Simulation summary

PBEsol at r2SCAN's lattice run on c-Si, Sn_Si-Li_i, charge state +1, C_2v symmetry finished: mean distance from Li to 4 Si neighbours (for the defect's Li, 64-site cell, one k-point) = 2.461 Å